Computed values

compound, space group, system, theory, remark, result
Mg1 O1, -, "interstitial oxygen (O(i)), μ_tot(q = -1) = 1 μB, μ_tot(q = -2) = 0 μB", r²SCAN, one charge is never the lowest (negative U); such energies were too low in their lab check, "vertical optical ionization energy, electron to the conduction band, initial charge state -2 3.69 eV; E_em for hole capture at q = -2 (vertical, if radiative) 2.00 eV"
reaction Rh(hfac)(CO)2* → Rh(hfac)(CO)* + CO* on Rh(211) precovered with 5.6 CO per nm², -, "1.78 nm² cell, hfac: hexafluoroacetylacetonate", harmonic transition-state theory on optB88-vdW//rev-vdW-DF2, "the same calculation in rev-vdW-DF2 missed its lab check on clean surfaces' barriers; may be too fast, as any rise to the separated fragments isn't counted", "log10 k_f(200 °C) in s⁻¹ 9.6; log10 k_f(300 °C) in s⁻¹ 10.2; log10 k_f(400 °C) in s⁻¹ 10.6; log10 of the probability of reaction per impinging gas molecule at 300 °C, provided the layer does not block it 0.0"
Ir, Fm-3m, Ar migration by the interstitial mechanism, r²SCAN+rVV10 on rescaled r²SCAN geometries, "not checked against measurements; the small cell strains the interstitial, raising its energy; the small cell strains the saddle, raising its energy", activation barrier for 3D migration neglecting zero-point vibrational energy 1.18 eV; ZPE-corrected 3D migration barrier (ZPE from r2SCAN) 1.15 eV
am-HfO2 with a surface OH concentration of 6.7 per nm², -, "Cl atom (bonded to Nb, and to Hf of the surface) of intact adsorbed NbCl5, θ = 0.84 nm⁻²", PBEsol ΔSCF on r²SCAN+rVV10 geometries, "its lab check passed, but had no case like this; one small patch, and a learned potential made the glass; a bond of the surface opens", "Cl 2p3/2 BE (vs. E_vac of the adsorbate-free surface, one-point calibration to experiment) 203.17 eV"
4H-SiC, P6_3mc, "sulfur atom occupying a carbon lattice site adjacent to a phosphorus atom occupying a silicon lattice site (S(C)–P(Si)), most favourable atomic arrangement for each defect charge", r²SCAN, the pair may not be bound; not checked against measurements, "lowest principal value of the elastic dipole tensor for q = +3, E_F = E_VBM (positive = expansive) 2.3 eV; intermediate principal value of the elastic dipole tensor (positive = expansive) for charge state +3, Fermi level at the VBM 15.6 eV; largest principal value of the elastic dipole tensor in charge state +3 with the Fermi level at the VBM (positive for lattice expansion) 17.2 eV"
perovskite BaZrO3 with 1 La for Ba and 1 Li for Ba in 8 formula units, -, "lowest arrangement found, stress-free, space group Pm, pseudocubic axes a ≤ b ≤ c", GGA-PBEsol, "the same calculation in r2SCAN+rVV10 missed its lab check; the cell is polar, so this may be a frozen ferroelectric's response", soft-mode frequency along the a axis 37 cm-1; frequency of the b-polarised soft phonon 37 cm-1; wavenumber of the soft transverse optical phonon polarised along c 37 cm-1; fraction of the a-axis ionic permittivity due to the soft mode 0.47; fraction of the b-axis ionic permittivity due to the soft mode 0.12; soft-mode share of the c-axis lattice permittivity 0.57
amorphous SiO2 surface model (OH coverage = 4.1 nm⁻²), -, "band of the symmetric Si-O stretch of O bonded to C and Si (mixed with the symmetric Si-O stretch of O bonded to two Si; one mode per cell) at the reacting site after the step O-H* + SiPh(OMe)3 → O-SiPh(OMe)2* + MeOH, 1.5 nm² per periodic cell", GGA-PBEsol, "not checked against measurements; one small patch, and a learned potential made the glass; the product may have lower forms", IR intensity per cell with the field normal to the surface 0.0 km/mol
the aqueous oxidation of the Si-Ge bond of SiF3-Ge(GeH3)3 (a cluster model of SiGe) by peracetic acid, -, "3 further explicit waters, etchant at 1 mol/L, multistep oxidation", B3LYP-D4/C-PCM, this method missed its lab check; ωB97M-V's barriers for Ge and SiGe are far above those from measured etch rates, ΔG at 25 °C from the lower to the upper of the two points defining the ωB97M-V barrier 60.1 kJ mol⁻¹
Hf1 O4 Zr1, Pc, "hydrogen interstitial adjacent to a strontium atom occupying a hafnium lattice site (H(i)–Sr(Hf)), polar orthorhombic phase, Hf and Zr in alternate (001) planes, charge 0, spin 1/2, about C1 symmetry, nucleus: O with 1 O at 2.08 Å, 2 Zr at 2.21 to 2.31 Å and 2 Hf at 2.23 to 2.24 Å, 2.08 Å from the atom with the most spin", DD-PBE0 on HSE06 geometries, this charge is never the stable one, isotropic ¹⁷O hyperfine constant A_iso -69.3 MHz; ¹⁷O anisotropic hfi parameter (A∥ − a)/2 -59.2 MHz; nuclear quadrupole coupling constant of ¹⁷O -5.42 MHz; local spin population from Voronoi analysis 0.359 electrons
first activated complex formed as HF splits the silicon–oxygen bond of Si(OH)3-OSi(OH)3 (a cluster mimicking SiO2) in aqueous solution, -, "4 further explicit waters, etchant at 1 mol/L, associative path; at this point: Si-F forms", B3LYP-D4/C-PCM, -, length of the Si–O bond to the leaving group 1.628 Å; modulus of the imaginary frequency ω_i 194 cm-1; Si-F distance (forming bond) 2.274 Å; angle between the forming bond and the leaving-group bond 85 degrees
Zn2SnO4 (P4122) with 12.5% of the Zn sites occupied by W (3.1×10²¹ cm⁻³), -, "periodically repeated neutral dopants, site with 6 O neighbors and point symmetry 2, r2SCAN lattice constants of the pristine host, no SOC", LAK on r²SCAN geometries, not checked against measurements; the Fermi level is uncertain, Fermi level position with respect to the conduction band edge (E_F − E_c) 1.774 eV
anatase TiO2 (I41/amd) with Cl on 1.56% of the O sites (9.1×10²⁰ cm⁻³), -, "periodic array of neutral dopants, at the undoped r2SCAN lattice, site symmetry m, no spin-orbit coupling", TASK on r²SCAN geometries, "not checked against measurements; another form is close in energy, and other methods may prefer it", E_F − E_CBM of the pure host at equal electron concentration with a homogeneous compensating background charge 0.303 eV